First-principles data

- In2NP(110) in Pmc21, no. 26, 16.6 Å slab: r2SCAN+D4 electron affinity 4.75 eV